First-principles data

Formula; Space group; Case; Functional; Remark; Result
amorphous oxide with a metal composition of In:Ga:Zn = 2:3:1; -; Zn atom (bonded to 4 O at 1.86 to 2.08 Å), quenched sample no. 2, free of defects; r²SCAN with semicore states; "such values missed their lab check; a learned potential made the glass"; electric quadrupole interaction constant C_Q(⁶⁷Zn) -30.3 MHz
α-cristobalite SiO2(101) with a single-silanol density of 4.9 nm⁻²; -; gain peak (mostly the bend of OH bonded to Mo) in the infrared difference spectrum (after less before, reacting groups only, field normal to the surface, 20 cm-1 line width) of the step O-MoCl4* + H2O → O-MoCl3(OH)* + HCl (earlier: MoCl5 binds at O-H and loses Cl as HCl), 1.6 nm² supercell; r²SCAN+rVV10; "not checked against measurements; the product may have lower forms"; IR intensity gain per cell, expressed as a single line of equal peak height 30 km/mol
tetragonal WSi2; -; (111) surface orientation, [1-10] transport direction, no grain boundaries, purely diffuse surface scattering; r²SCAN + a Boltzmann size-effect model; "not checked against measurements; its bulk resistivity comes from a calculation that missed its lab check"; "electrical resistivity at T = 295 K for a square cross-section interconnect line with 5 nm width 70.5 uOhm cm; electrical resistivity at T = 295 K for a square cross-section interconnect line with 10 nm width 43.6 uOhm cm; electrical resistivity at T = 295 K for a square cross-section interconnect line with 20 nm width 29.1 uOhm cm"
amorphous oxide with a metal composition of In:Ga:Zn = 1:3:6; -; "Zn atom (bonded to 3 O; to 4 O without the defect; 2.45 Å from the defect) at an O vacancy (charge 0; the missing O was bonded to 1 In, 1 Ga and 1 Zn; nearest metals Ga at 1.7 Å, In at 1.8 Å, Zn at 2.5 Å, Zn at 3.3 Å and Zn at 3.5 Å)"; r2SCAN; "not checked against measurements; a learned potential made the glass; with the core hole its sign may differ"; "initial-state Zn 1s binding energy relative to the average for zinc in the defect-free film 0.97 eV; Zn 1s binding energy shift in the initial-state approximation, relative to the same atom without the defect 0.88 eV"
EtOH adsorbed on amorphous Si3N4 with 4.3 NH2 and 4.3 NH per nm²; -; undissociated, 0.86 molecules/nm²; ωB97M-V//r²SCAN+rVV10; "not checked against measurements; one small patch, and a learned potential made the glass; the surface is metastable, as it has a lower form"; E_ads (negative for stable adsorption) -0.83 eV
the gas-phase dissociation ZrF(OH) → ZrF + OH; -; -; B2GP-PLYP-D3(BJ)//ωB97X-D3(BJ); "not checked against measurements; a ground state's spin is unsure; spin-contaminated"; bond dissociation energy D_0 5.54 eV
clean bixbyite Y2O3(111) surface; -; "O atom (in C2H3O2; bonded to C, and to 2 Y of the surface) of reacted acetic acid (split into C2H3O2 (on Y) and H (on O)), coverage 0.52 × 10¹⁴ cm⁻²"; PBEsol ΔSCF on r²SCAN+rVV10 geometries; "not checked against measurements; other products may be lower"; ΔEB(O 1s) relative to C-bonded O in AcOH gas -1.44 eV
amorphous InGaZnO4; -; "O atom (bonded to 1 In, 1 Ga and 1 Zn; 2.81 Å from the defect) at an O vacancy (charge +2; the missing O was bonded to 1 Ga and 2 Zn; nearest metals Zn at 2.2 Å, Ga at 2.5 Å, Zn at 2.8 Å, Ga at 3.1 Å and Ga at 3.5 Å)"; r2SCAN; "such values missed their lab check; a learned potential made the glass"; "¹⁷O QCC (C_Q) 2.74 MHz; quadrupole asymmetry parameter η 0.31"
(10-14) surface of MgCl2; -; reaction Mg* + 2 Cl* + H(Me2amd)(g) → Mg vacancy + MgCl(Me2amd)(g) + HCl(g) (Me2amd = N,N'-dimethylacetamidinate) at a top Mg atom (originally bonded to 5 Cl), surface unit cell of 1.56 nm²; RPBE//r²SCAN+rVV10; r2SCAN+rVV10 missed its lab check on which materials etch; overall reaction energy per removed atom 2.19 eV
initially pristine α-Al2O3(0001) after substitution of 2 Br for each of 0.7 O atoms per nm²; -; surface unit cell of 1.37 nm²; rev-vdW-DF2//r²SCAN+rVV10; -; ΔE_vac vs. the unmodified surface (referenced to the potential deep in the slab) 1.21 eV
RhH(CO)4* + O* → RhH(CO)3* + CO2* on Rh(111); -; -; harmonic transition-state theory on r²SCAN+rVV10//rev-vdW-DF2; "the same calculation in rev-vdW-DF2 missed its lab check on barriers; a bond is so stretched that an adsorbate may be little more than its pieces; the barrier may be far too high, as the path may not begin at the reactant's lowest pose; only an estimate, as no saddle converged; the slab's lower magnetic state isn't used"; "common logarithm of the rate constant of the forward reaction in s⁻¹ per site, at 200 °C and unit coverages -3.3; common logarithm of the rate constant of the forward reaction in s⁻¹ per site, at 300 °C and unit coverages -0.4; common logarithm of the rate constant of the forward reaction in s⁻¹ per site, at 400 °C and unit coverages 1.6"
N_O in amorphous In-Ga oxide (In:Ga = 3:1); -; O site, d(O–In) = 2.13, 2.21, 2.31, 2.64 Å in the pristine structure; HSE06; "a learned potential made the glass; not checked against measurements, and a related check on crystals missed; a single hole may be bound too weakly; one site in one model"; "donor level (+/0) below Ec 0.77 eV; acceptor level (0/-) below Ec 0.21 eV; donor level (+/0) above Ev 1.52 eV; acceptor level (0/-) above Ev 2.08 eV"
the reaction Al(CH3)Br* → Al(CH3)* + Br* on Mo(110); -; -; rev-vdW-DF2; -; "breaking Al-Br bond distance at the TS 3.34 Å; absolute value of the transition-state imaginary frequency, frozen slab 29 1/cm; net adsorbate charge at the transition state from Bader analysis -0.05 e; zero-point energy correction to the forward activation energy 0.00 eV"
Hf0.5Zr0.5O2:Dy (18.8 cat%) in the monoclinic P21/c phase with compensating V_O on 4.69% of sites; -; zero stress, one Hf13Zr13Dy6O61 special quasirandom structure (SQS); LDA; -; "mean static dielectric constant at fixed strain 17.6; lowest principal static κ at fixed strain 15.6; intermediate principal value of the clamped static dielectric tensor 18.1; largest principal static relative permittivity ε^S 19.2"
YMgZn intermetallic; P-62m, hexagonal; crystal structure from r2SCAN; PBEsol + Boltzmann transport with a constant relaxation time; "the same calculation in r2SCAN missed its lab check on Hall coefficients for a constant mean free path; so anisotropic that a polycrystal's value can lie far from the mean"; "low-field Hall coefficient R0 for H ∥ a at T = 295 K 1.61 ×10⁻¹⁰ m³/C; ordinary Hall resistivity per unit field ρH/B at 295 K for weak B along c (negative for electron-like conduction) 20.7 ×10⁻¹⁰ m³/C; directionally averaged low-field Hall coefficient R0 at T = 295 K 7.98 ×10⁻¹⁰ m³/C"
(Gd, Ta)-codoped t-Hf0.5Zr0.5O2 (P42/nmc) with dopants on 3.12% and 3.12% of cation sites, respectively; -; zero stress, one Hf15Zr15GdTaO64 special quasirandom structure (SQS); r²SCAN+rVV10; -; "mean Gd charge state from Bader partitioning, positive for electron loss 2.22 e; mean Hf charge state from Bader partitioning, positive for electron loss 2.74 e; mean Zr charge state from Bader partitioning, positive for electron loss 2.70 e; mean Ta charge state from Bader partitioning, positive for electron loss 3.00 e; mean O charge state from Bader partitioning, positive for electron loss -1.36 e"
the aqueous cleavage of the Si-C bond of Si(OH)3-CH2SiH3 (a cluster model of SiC or SiCO) by F⁻; -; 3 further explicit waters, etchant at 1 mol/L, associative path; ωB97M-V/C-PCM//B3LYP-D4; this method missed its lab check; "maximum Gibbs energy rise from the reactants or any minimum to a later transition state at 25 °C 125.6 kJ mol⁻¹; log₁₀(k_TST/s⁻¹) per bond (25 °C, [etchant] = 1 M) -9.2"
a free-standing (001) film of 5 cation layers cut from polar orthorhombic (Pca21) ZrO2; -; polar axis c, bare, faces named by its polarization as cut; LDA on r²SCAN+rVV10 geometries; not checked against measurements; bulk energy difference ΔE, parent phase minus monoclinic (P21/c) phase 40.1 meV per cation
gas-phase dissociative ionization e⁻ + Si(OtBu) → Si⁺ + OtBu + 2 e⁻; -; -; B2GP-PLYP-D3(BJ)//ωB97X-D3(BJ); not checked against measurements; thermodynamic threshold (T = 0 K) 12.64 eV
Cu (111), bare; -; 1,2,4-triazole adsorbed, 0.88 nm² surface unit cell; optB88-vdW//r²SCAN+rVV10; not checked against measurements; molecular adsorption energy (negative if bound) -0.80 eV
clean TiN(100) surface; -; "reaction [C4H9S]* + Ru(EtCp)(dmpd) → dmpd* + [C4H9S]Ru(EtCp) (Ru(EtCp)(dmpd) = (2,4-dimethylpentadienyl)(ethylcyclopentadienyl)ruthenium) at a full inhibitor layer of butanethiol (bound by BuSH → C4H9S* + ½ H2; 5.6 per nm²), less one molecule per cell,, at a gas pressure of 10 Pa, in a 1.78 nm² simulation cell"; transition-state theory on optB88-vdW//r²SCAN+rVV10; "not checked against measurements; from a constrained structure, not a true saddle; its electronic state is in doubt; the reference layer relaxed to a lower form; with estimated vibrations"; "Arrhenius Ea of the reaction from the adsorbed state at 250 °C 5.80 eV; log k (base 10, k in s⁻¹) for the surface reaction from the adsorbed state at 250 °C -42.3"
an isolated pair of neutral N and Au atoms; -; lowest electronic state found, relative to the separate atoms; scalar-relativistic CCSD(T); not checked against measurements; interaction energy at a separation of 1.8 Å -1.505 eV
barium magnesium iridium germanide Ba2MgIr4Ge4; Cmcm, orthorhombic; structure optimized with r2SCAN, axes chosen so that c > a > b; LAK + Boltzmann transport with a constant relaxation time; "the same calculation in r2SCAN missed its lab check on Hall coefficients for a constant mean free path; a component's sign depends on the scattering that is assumed; so anisotropic that a polycrystal's value can lie far from the mean"; "low-field Hall coefficient R0 for H ∥ a at T = 295 K 0.701 ×10⁻¹⁰ m³/C; low-field Hall coefficient R0 for H ∥ b at T = 295 K -3.10 ×10⁻¹⁰ m³/C; ordinary Hall resistivity per unit field ρH/B at 295 K for weak B along c (negative for electron-like conduction) 9.31 ×10⁻¹⁰ m³/C; directionally averaged low-field Hall coefficient R0 at T = 295 K 2.31 ×10⁻¹⁰ m³/C"
aqueous conversion of [BiF2(OH)(H2O)2] (distorted square pyramidal, singlet) to [BiF2(OH)(H2O)3] (octahedral, singlet); -; balanced with H2O(l); PBE0-D3(BJ)/SMD//B3LYP-D4 with no outer waters; not checked against measurements; Gibbs energy change under standard-state conditions at 25 °C 10.6 kJ mol⁻¹
rs-Al0.75Sc0.25N doped with 6.25 cat.% Be and compensated by V_N on 2.08% of the N sites; -; zero stress, one Al33Sc12Be3N47 special quasirandom structure (SQS); r²SCAN+rVV10; not checked against measurements; cell length a 4.171 Å
a C vacancy near the interface of SiO2 on 4H-SiC(11-20); -; 3.8 Å into the 4H-SiC from interface 2, at a site bonded to 4 Si; HSE06; "one site in one model; includes a wider rearrangement of the stack; this method missed its lab check; includes rebonding"; ΔQ (+2/0) 10.5 amu^½ Å
isolated neutral Ge–Y diatomic system; -; lowest-energy electronic state found; scalar-relativistic r²SCAN; -; energy of the highest occupied orbital at an internuclear distance of 2.2 Å -3.70 eV
tetragonal MgF2; -; As_Mg; G₀W₀@r²SCAN + r²SCAN relaxation energies; "the host's gap may be too narrow; not converged with the cell's size; not checked against measurements"; "donor level (+/0) above Ev 7.83 eV; acceptor level (0/-) above Ev 9.40 eV; double acceptor level (-/2-) above Ev 10.28 eV"
clean RuAl(110) surface; -; "surface Ru atom (bonded to H, 6 Al and 4 Ru; level with the adsorbate-free surface's top heavy atom) beside intact adsorbed Ru(EtCp)2, coverage 1.00 × 10¹⁴ cm⁻²"; r²SCAN+rVV10; "partly dissociated, with a bond stretched by over 18%; at best metastable, as a reacted form is lower"; "d(Ru–H) 1.90 Å; d_min(Ru–Al) 2.51 Å; length of the longest ruthenium–aluminum bond 2.65 Å; shortest Ru–Ru bond length 2.98 Å; maximum Ru–Ru bond length 3.01 Å"
molybdenum silicide Mo3Si; Pm-3n, cubic; H_i, lowest-energy site, H coordinated by 4 Mo; r2SCAN; -; "energy quantum of the softest of the three localised hydrogen vibrations with the host held fixed 158 meV; H LVM energy (middle of 3 modes, fixed host) 158 meV; highest H vibrational frequency ħω in the rigid-lattice approximation 229 meV"
the Σ9 (221)[1-10] symmetric tilt grain boundary in CsCl-type RhAl; -; -; PBEsol; not checked against measurements; excess energy of the grain boundary per unit area 1.506 J/m2
bare (0001)-oriented ruthenium surface; -; "C atom (in CH3; bonded to 3 H, and to 3 Ru of the surface) of reacted AlHMe2 (split into CH4Al (on Ru) and CH3 (on Ru)), coverage 0.99 × 10¹⁴ cm⁻²"; PBEsol ΔSCF on r²SCAN+rVV10 geometries; "its lab check passed, but had no case like this; other products may be lower"; C 1s BE (vs. EF, one-point calibration to experiment) 284.22 eV